DFT results

* Ti7WO16 (space group P1): r2SCAN (remark: doubtful: the cell and its end members may not have kept one structure) ΔH_mix relative to TiO₂ (P21/c) and WO₂ (P21/c) -10.73 meV atom⁻¹